First-principles data

When MgCdSnSe2S in Cm is calculated with r2SCAN, the formation enthalpy is -0.8 eV/atom.